amorphous InGaZnO_x (In/Ga/Zn molar ratio 5/1/3), O atom (neighbours Ga at 1.83 Å (which has 5 O), In at 2.10 Å (5 O), In at 2.16 Å (4 O); 3.34 Å from the defect) at an O vacancy (charge 0; the missing O was bonded to 3 In and 1 Zn; nearest metals In at 1.7 Å, In at 1.8 Å, In at 2.7 Å, Zn at 2.7 Å and In at 3.6 Å), 1 eV broadening, energy scale calibrated to ZnO's measured peak by r2SCAN with half a core hole (remark: not checked against measurements; a learned potential made the glass) → O K-edge XAS peak cross-section (1st of 3 peaks) 0.94 Mb, O K-edge absorption cross section at the 2nd of 3 peaks 1.11 Mb, O K-edge NEXAFS cross section at the 3rd of 3 maxima 0.43 Mb
amorphous In-Ga-Zn oxide (In:Ga:Zn = 1:1:2), O atom (of a hydroxyl; neighbours Ga at 1.94 Å (which has 4 O), Zn at 2.05 Å (4 O), Zn at 2.21 Å (5 O); H at 0.998 Å; 1.0 Å from the defect) at interstitial H (charge +1; as a hydroxyl; nearest metals Ga at 2.4 Å, Zn at 2.5 Å, Zn at 2.6 Å, Zn at 2.8 Å and Ga at 2.9 Å), 1 eV broadening, energy scale calibrated to ZnO's measured peak by r2SCAN with half a core hole (remark: not checked against measurements; a learned potential made the glass) → σ_peak of the O K-edge absorption (single peak) 1.83 Mb
amorphous InGaZnO_x (In/Ga/Zn molar ratio 3/1/2), O atom (neighbours Ga at 1.95 Å (which has 5 O), In at 2.06 Å (5 O), In at 2.10 Å (6 O)), defect-free, quenched sample 1, 1 eV broadening, energy scale calibrated to ZnO's measured peak by LAK with a full core hole on r2SCAN geometries (remark: not checked against measurements; a learned potential made the glass) → O K-edge XAS peak cross-section (1st of 2 peaks) 1.04 Mb, O K-edge absorption cross section at the 2nd of 2 peaks 0.63 Mb
InGaZnO4 in the amorphous phase, O atom (neighbours Ga at 1.91 Å (which has 4 O), Ga at 1.94 Å (4 O), In at 2.20 Å (5 O), Zn at 2.24 Å (4 O); 3.59 Å from the defect) at an O vacancy (charge 0; the missing O was bonded to 1 In, 1 Ga and 2 Zn; nearest metals Ga at 1.7 Å, Zn at 1.8 Å, Zn at 2.3 Å, In at 2.4 Å and Zn at 3.2 Å), 1 eV broadening, energy scale calibrated to ZnO's measured peak by r2SCAN with a full core hole (remark: not checked against measurements; a learned potential made the glass) → O K-edge XAS peak cross-section (1st of 3 peaks) 1.58 Mb, O K-edge absorption cross section at the 2nd of 3 peaks 0.85 Mb, O K-edge NEXAFS cross section at the 3rd of 3 maxima 0.40 Mb
amorphous InGaZnO_x (In/Ga/Zn molar ratio 2/2/1), O atom (neighbours Zn at 1.91 Å (which has 4 O), In at 2.14 Å (6 O), In at 2.18 Å (5 O), In at 2.25 Å (6 O)), defect-free, quenched sample 1, 1 eV broadening, energy scale calibrated to ZnO's measured peak by LAK with a full core hole on r2SCAN geometries (remark: not checked against measurements; a learned potential made the glass) → O K-edge XAS peak cross-section (1st of 3 peaks) 0.78 Mb, O K-edge absorption cross section at the 2nd of 3 peaks 0.89 Mb, O K-edge NEXAFS cross section at the 3rd of 3 maxima 0.40 Mb
Ga2O3 in the amorphous phase, O atom (neighbours Ga at 1.86 Å (which has 4 O), Ga at 1.89 Å (5 O), Ga at 1.94 Å (5 O)), defect-free, quenched sample 1, 1 eV broadening, energy scale calibrated to ZnO's measured peak by LAK with a full core hole on r2SCAN geometries (remark: not checked against measurements; a learned potential made the glass) → O K-edge XAS peak cross-section (1st of 3 peaks) 1.31 Mb, O K-edge absorption cross section at the 2nd of 3 peaks 1.13 Mb, O K-edge NEXAFS cross section at the 3rd of 3 maxima 0.45 Mb
amorphous InGaZnO_x (In/Ga/Zn molar ratio 1/2/1), O atom (neighbours In at 2.05 Å (which has 5 O), In at 2.11 Å (5 O), In at 2.14 Å (4 O); 3.02 Å from the defect) at an O vacancy (charge 0; the missing O was bonded to 1 In and 2 Ga; nearest metals In at 1.6 Å, Ga at 1.7 Å, Ga at 2.9 Å, In at 3.1 Å and Zn at 3.4 Å), 1 eV broadening, energy scale calibrated to ZnO's measured peak by r2SCAN with half a core hole (remark: not checked against measurements; a learned potential made the glass; includes a lasting rearrangement of the glass) → O K-edge XAS peak cross-section (1st of 2 peaks) 1.07 Mb, O K-edge absorption cross section at the 2nd of 2 peaks 0.85 Mb
amorphous InGaZnO_x (In/Ga/Zn molar ratio 2/1/1), O atom (neighbours Zn at 1.87 Å (which has 4 O), In at 2.16 Å (6 O), In at 2.25 Å (5 O), In at 2.26 Å (5 O); 2.75 Å from the defect) at an O vacancy (charge +2; the missing O was bonded to 3 In and 1 Zn; nearest metals In at 2.2 Å, In at 2.2 Å, In at 2.4 Å, Zn at 2.9 Å and In at 3.6 Å), 1 eV broadening, energy scale calibrated to ZnO's measured peak by r2SCAN with half a core hole (remark: not checked against measurements; a learned potential made the glass; includes a lasting rearrangement of the glass) → O K-edge XAS peak cross-section (1st of 4 peaks) 1.14 Mb, O K-edge absorption cross section at the 2nd of 4 peaks 0.86 Mb, O K-edge NEXAFS cross section at the 3rd of 4 maxima 0.57 Mb, O K-edge NEXAFS peak height (absolute cross section, 4th of 4 peaks) 0.59 Mb
amorphous In-Ga oxide (In:Ga = 3:1), O atom (neighbours In at 2.11 Å (which has 5 O), In at 2.12 Å (6 O), In at 2.21 Å (6 O), In at 2.45 Å (6 O)), defect-free, quenched sample 2, 1 eV broadening, energy scale calibrated to ZnO's measured peak by r2SCAN with a full core hole (remark: not checked against measurements; a learned potential made the glass) → O K-edge XAS peak cross-section (1st of 2 peaks) 1.28 Mb, O K-edge absorption cross section at the 2nd of 2 peaks 1.00 Mb
amorphous InGaZnO_x (In/Ga/Zn molar ratio 3/1/1), O atom (neighbours Ga at 1.86 Å (which has 4 O), Ga at 2.06 Å (4 O), In at 2.18 Å (6 O), In at 2.33 Å (6 O); 2.35 Å from the defect) at an O vacancy (charge 0; the missing O was bonded to 1 In and 2 Ga; nearest metals Ga at 1.6 Å, In at 1.7 Å, Ga at 2.4 Å, Zn at 2.6 Å and In at 3.4 Å), 1 eV broadening, energy scale calibrated to ZnO's measured peak by LAK with a full core hole on r2SCAN geometries (remark: not checked against measurements; a learned potential made the glass) → O K-edge XAS peak cross-section (1st of 2 peaks) 1.20 Mb, O K-edge absorption cross section at the 2nd of 2 peaks 0.99 Mb
amorphous In-Ga-Zn oxide (In:Ga:Zn = 1:1:4), O atom (neighbours Ga at 1.84 Å (which has 4 O), Zn at 1.92 Å (5 O), Zn at 1.95 Å (4 O)), defect-free, quenched sample 3, 1 eV broadening, energy scale calibrated to ZnO's measured peak by r2SCAN with a full core hole (remark: not checked against measurements; a learned potential made the glass) → O K-edge XAS peak cross-section (1st of 3 peaks) 0.91 Mb, O K-edge absorption cross section at the 2nd of 3 peaks 0.83 Mb, O K-edge NEXAFS cross section at the 3rd of 3 maxima 0.44 Mb
amorphous In2O3, O atom (neighbours In at 2.07 Å (which has 5 O), In at 2.17 Å (6 O), In at 2.24 Å (6 O); 2.66 Å from the defect) at an O vacancy (charge +2; the missing O was bonded to 4 In; nearest metals In at 2.1 Å, In at 2.2 Å, In at 2.3 Å, In at 2.7 Å and In at 3.5 Å), 1 eV broadening, energy scale calibrated to ZnO's measured peak by LAK with a full core hole on r2SCAN geometries (remark: not checked against measurements; a learned potential made the glass; the structure isn't a minimum in HSE06; includes a lasting rearrangement of the glass) → O K-edge XAS peak cross-section (1st of 4 peaks) 0.98 Mb, O K-edge absorption cross section at the 2nd of 4 peaks 0.53 Mb, O K-edge NEXAFS cross section at the 3rd of 4 maxima 0.72 Mb, O K-edge NEXAFS peak height (absolute cross section, 4th of 4 peaks) 0.51 Mb
amorphous indium zinc oxide with an atomic In:Zn ratio of 1:3, O atom (of a hydroxyl; neighbours Zn at 2.04 Å (which has 5 O), Zn at 2.10 Å (4 O), In at 2.32 Å (6 O); H at 0.970 Å; 0.97 Å from the defect) at interstitial H (charge +1; as a hydroxyl; nearest metals Zn at 2.4 Å, Zn at 2.4 Å, Zn at 2.4 Å, In at 2.5 Å and In at 2.7 Å), 1 eV broadening, energy scale calibrated to ZnO's measured peak by LAK with a full core hole on r2SCAN geometries (remark: not checked against measurements; a learned potential made the glass) → σ_peak of the O K-edge absorption (single peak) 1.39 Mb
amorphous InGaZnO_x (In/Ga/Zn molar ratio 4/1/1), O atom (of a hydroxyl; neighbours Zn at 2.05 Å (which has 4 O), In at 2.16 Å (6 O), In at 2.16 Å (6 O); H at 1.015 Å; 1.01 Å from the defect) at interstitial H (charge +1; as a hydroxyl; nearest metals Zn at 2.2 Å, Zn at 2.3 Å, In at 2.7 Å, In at 2.7 Å and In at 2.8 Å), 1 eV broadening, energy scale calibrated to ZnO's measured peak by LAK with a full core hole on r2SCAN geometries (remark: not checked against measurements; a learned potential made the glass; includes a lasting rearrangement of the glass) → O K-edge XAS peak cross-section (1st of 2 peaks) 1.06 Mb, O K-edge absorption cross section at the 2nd of 2 peaks 1.49 Mb
amorphous InGaZnO_x (In/Ga/Zn molar ratio 4/2/3), O atom (neighbours Ga at 1.85 Å (which has 4 O), Ga at 1.85 Å (4 O), In at 2.21 Å (6 O)), defect-free, quenched sample 2, 1 eV broadening, energy scale calibrated to ZnO's measured peak by r2SCAN with a full core hole (remark: not checked against measurements; a learned potential made the glass) → O K-edge XAS peak cross-section (1st of 3 peaks) 1.03 Mb, O K-edge absorption cross section at the 2nd of 3 peaks 1.00 Mb, O K-edge NEXAFS cross section at the 3rd of 3 maxima 0.35 Mb
amorphous In-Ga-Zn oxide (In:Ga:Zn = 10:1:1), O atom (neighbours In at 2.07 Å (which has 5 O), In at 2.10 Å (6 O), In at 2.10 Å (6 O)), defect-free, quenched sample 2, 1 eV broadening, energy scale calibrated to ZnO's measured peak by r2SCAN with half a core hole (remark: not checked against measurements; a learned potential made the glass) → O K-edge XAS peak cross-section (1st of 2 peaks) 1.10 Mb, O K-edge absorption cross section at the 2nd of 2 peaks 1.20 Mb
amorphous indium zinc oxide with an atomic In:Zn ratio of 1:1, O atom (neighbours Zn at 1.94 Å (which has 3 O), Zn at 2.03 Å (4 O), Zn at 2.04 Å (4 O), In at 2.10 Å (5 O); 1.7 Å from the defect) at an O vacancy (charge +2; the missing O was bonded to 1 In and 3 Zn; nearest metals Zn at 2.0 Å, Zn at 2.2 Å, Zn at 2.5 Å, In at 2.6 Å and Zn at 3.4 Å), 1 eV broadening, energy scale calibrated to ZnO's measured peak by LAK with a full core hole on r2SCAN geometries (remark: not checked against measurements; a learned potential made the glass) → O K-edge XAS peak cross-section (1st of 3 peaks) 1.11 Mb, O K-edge absorption cross section at the 2nd of 3 peaks 0.80 Mb, O K-edge NEXAFS cross section at the 3rd of 3 maxima 0.52 Mb
amorphous In-Ga oxide (In:Ga = 1:1), O atom (neighbours Ga at 1.87 Å (which has 4 O), Ga at 1.89 Å (5 O), In at 2.02 Å (5 O)), defect-free, quenched sample 3, 1 eV broadening, energy scale calibrated to ZnO's measured peak by r2SCAN with half a core hole (remark: not checked against measurements; a learned potential made the glass) → O K-edge XAS peak cross-section (1st of 3 peaks) 1.11 Mb, O K-edge absorption cross section at the 2nd of 3 peaks 0.96 Mb, O K-edge NEXAFS cross section at the 3rd of 3 maxima 0.43 Mb